First-principles data

At the hybrid DFT (HSE06) level, RbSn3Cl7 in C2/m shows a calculated band gap E_g of 3.11 eV.